DFT results

r2SCAN+rVV10 predicts that GdTlSe2 in R-3m, No. 166 has an rms atomic displacement of thallium per Cartesian direction at 298 K of 0.151 Å, an rms atomic displacement of gadolinium per Cartesian direction at 298 K of 0.095 Å and an rms atomic displacement of selenium per Cartesian direction at 298 K of 0.100 Å. DFT-r2SCAN predicts that SrCa5O6 in C2/m has an rms atomic displacement of strontium per Cartesian direction at 298 K of 0.069 Å, an rms atomic displacement of calcium per Cartesian direction at 298 K of 0.073 Å and an rms atomic displacement of oxygen per Cartesian direction at 298 K of 0.079 Å. DFT-r2SCAN predicts that LaNbO4 in I41/a has an rms atomic displacement of lanthanum per Cartesian direction at 298 K of 0.080 Å, an rms atomic displacement of niobium per Cartesian direction at 298 K of 0.088 Å and an rms atomic displacement of oxygen per Cartesian direction at 298 K of 0.109 Å. r2SCAN+U predicts that rutile NiF2 in P42/mnm, No. 136 has an rms atomic displacement of nickel per Cartesian direction at 298 K of 0.072 Å and an rms atomic displacement of fluorine per Cartesian direction at 298 K of 0.095 Å. DFT-r2SCAN gives Y2CoIn8 in P4/mmm an rms atomic displacement of yttrium per Cartesian direction at 298 K of 0.084 Å, an rms atomic displacement of cobalt per Cartesian direction at 298 K of 0.087 Å and an rms atomic displacement of indium per Cartesian direction at 298 K of 0.097 Å. DFT-r2SCAN predicts that YMg2Cu9 in P63/mmc has an rms atomic displacement of yttrium per Cartesian direction at 298 K of 0.092 Å, an rms atomic displacement of magnesium per Cartesian direction at 298 K of 0.097 Å and an rms atomic displacement of copper per Cartesian direction at 298 K of 0.087 Å. DFT-r2SCAN gives LaP5 in P21/m, No. 11 an rms atomic displacement of lanthanum per Cartesian direction at 298 K of 0.102 Å and an rms atomic displacement of phosphorus per Cartesian direction at 298 K of 0.103 Å. DFT-r2SCAN gives Sr4N2Se in Cmcm, No. 63 an rms atomic displacement of strontium per Cartesian direction at 298 K of 0.104 Å, an rms atomic displacement of nitrogen per Cartesian direction at 298 K of 0.115 Å and an rms atomic displacement of selenium per Cartesian direction at 298 K of 0.107 Å. DFT-r2SCAN predicts that PdK3H5 in P4/mbm, No. 127 has an rms atomic displacement of potassium per Cartesian direction at 298 K of 0.171 Å, an rms atomic displacement of palladium per Cartesian direction at 298 K of 0.132 Å and an rms atomic displacement of hydrogen per Cartesian direction at 298 K of 0.228 Å. DFT-r2SCAN predicts that Sr2CuP2O8 in C2/m, No. 12 has an rms atomic displacement of strontium per Cartesian direction at 298 K of 0.089 Å, an rms atomic displacement of copper per Cartesian direction at 298 K of 0.081 Å, an rms atomic displacement of phosphorus per Cartesian direction at 298 K of 0.078 Å and an rms atomic displacement of oxygen per Cartesian direction at 298 K of 0.102 Å. DFT-r2SCAN gives CaRuO3 in Cmcm an rms atomic displacement of calcium per Cartesian direction at 298 K of 0.073 Å, an rms atomic displacement of ruthenium per Cartesian direction at 298 K of 0.052 Å and an rms atomic displacement of oxygen per Cartesian direction at 298 K of 0.071 Å. DFT-r2SCAN gives LiSrBO3 in P21/c an rms atomic displacement of lithium per Cartesian direction at 298 K of 0.110 Å, an rms atomic displacement of strontium per Cartesian direction at 298 K of 0.084 Å, an rms atomic displacement of boron per Cartesian direction at 298 K of 0.081 Å and an rms atomic displacement of oxygen per Cartesian direction at 298 K of 0.097 Å. DFT-r2SCAN gives BaPtGeO6 in P312 an rms atomic displacement of barium per Cartesian direction at 298 K of 0.097 Å, an rms atomic displacement of platinum per Cartesian direction at 298 K of 0.068 Å, an rms atomic displacement of germanium per Cartesian direction at 298 K of 0.076 Å and an rms atomic displacement of oxygen per Cartesian direction at 298 K of 0.094 Å. r2SCAN+rVV10 predicts that In2TeSe4 in I4/m, No. 87 has an rms atomic displacement of indium per Cartesian direction at 298 K of 0.129 Å, an rms atomic displacement of tellurium per Cartesian direction at 298 K of 0.122 Å and an rms atomic displacement of selenium per Cartesian direction at 298 K of 0.121 Å. DFT-r2SCAN gives Sr3Ge2O7 in I4/mmm, No. 139 an rms atomic displacement of strontium per Cartesian direction at 298 K of 0.069 Å, an rms atomic displacement of germanium per Cartesian direction at 298 K of 0.053 Å and an rms atomic displacement of oxygen per Cartesian direction at 298 K of 0.078 Å. DFT-r2SCAN gives CoSc2Si2 in C2/m, No. 12 an rms atomic displacement of scandium per Cartesian direction at 298 K of 0.073 Å, an rms atomic displacement of cobalt per Cartesian direction at 298 K of 0.069 Å and an rms atomic displacement of silicon per Cartesian direction at 298 K of 0.070 Å. DFT-r2SCAN predicts that RbSeF5 in Pnma, No. 62 has an rms atomic displacement of rubidium per Cartesian direction at 298 K of 0.174 Å, an rms atomic displacement of selenium per Cartesian direction at 298 K of 0.146 Å and an rms atomic displacement of fluorine per Cartesian direction at 298 K of 0.192 Å. DFT-r2SCAN predicts that RbInSe2O6 in Pnma, No. 62 has an rms atomic displacement of rubidium per Cartesian direction at 298 K of 0.141 Å, an rms atomic displacement of indium per Cartesian direction at 298 K of 0.092 Å, an rms atomic displacement of selenium per Cartesian direction at 298 K of 0.098 Å and an rms atomic displacement of oxygen per Cartesian direction at 298 K of 0.127 Å. r2SCAN+U gives WO2 in P42/mnm, No. 136 an rms atomic displacement of tungsten per Cartesian direction at 298 K of 0.051 Å and an rms atomic displacement of oxygen per Cartesian direction at 298 K of 0.070 Å. r2SCAN+U gives C8H8N2Na2O14U in P-1, No. 2 an rms atomic displacement of sodium per Cartesian direction at 298 K of 0.148 Å, an rms atomic displacement of uranium per Cartesian direction at 298 K of 0.100 Å, an rms atomic displacement of carbon per Cartesian direction at 298 K of 0.111 Å, an rms atomic displacement of oxygen per Cartesian direction at 298 K of 0.148 Å, an rms atomic displacement of nitrogen per Cartesian direction at 298 K of 0.109 Å and an rms atomic displacement of hydrogen per Cartesian direction at 298 K of 0.210 Å. r2SCAN+rVV10 predicts that BiMgBa2As in Cmc21, No. 36 has an rms atomic displacement of barium per Cartesian direction at 298 K of 0.114 Å, an rms atomic displacement of magnesium per Cartesian direction at 298 K of 0.116 Å, an rms atomic displacement of bismuth per Cartesian direction at 298 K of 0.105 Å and an rms atomic displacement of arsenic per Cartesian direction at 298 K of 0.109 Å. r2SCAN+U predicts that NdMnO3 in Pnma has an rms atomic displacement of neodymium per Cartesian direction at 298 K of 0.069 Å, an rms atomic displacement of manganese per Cartesian direction at 298 K of 0.064 Å and an rms atomic displacement of oxygen per Cartesian direction at 298 K of 0.079 Å. DFT-r2SCAN predicts that Fe2EuAs2 in I4/mmm, No. 139 has an rms atomic displacement of europium per Cartesian direction at 298 K of 0.109 Å, an rms atomic displacement of iron per Cartesian direction at 298 K of 0.097 Å and an rms atomic displacement of arsenic per Cartesian direction at 298 K of 0.096 Å. DFT-r2SCAN gives Hf2Si in I4/mcm an rms atomic displacement of hafnium per Cartesian direction at 298 K of 0.057 Å and an rms atomic displacement of silicon per Cartesian direction at 298 K of 0.063 Å.